Calculated properties

GdNiAl (P-62m) by HSE06 => magnetic moment 2.45 μB per atom
chalcopyrite silver indium telluride, hafnium replacing indium, 1/8 substitution by LDA (remark: doubtful: it includes the strain energy of another functional's geometry) => substitution energy E_sub 0.44 eV
epsilon-Ag3Sn(100) surface (Pmmn), 9.6 Å thick film by WC (remark: doubtful: it includes the strain energy of another functional's geometry) => surface formation energy 0.77 J m-2
In2Al2NP3 (Pmm2), neutral aluminum monovacancy, cell size N_atoms = 32 by MVS (remark: doubtful: the moment doesn't fit the electron count, so bands are partly filled on this k-mesh) => net spin magnetic moment per cell 2.351 Bohr magnetons, maximum site-projected spin moment 0.330 Bohr magnetons